First-principles data

r²SCAN gives the (10-1) monoclinic Mg5Ru surface (C2/m) an E_surf of 0.85 J m⁻².